Calculated properties

Within HSE06 + spin-orbit coupling, holes in the valence band of anticotunnite sodium sulfide is found to have a largest ratio of power factor to scattering time at 300 K of 20 ×10¹⁰ W/(m K² s), a largest ratio of power factor to scattering time at 600 K of 44 ×10¹⁰ W/(m K² s) and a largest ratio of power factor to scattering time at 900 K of 58 ×10¹⁰ W/(m K² s).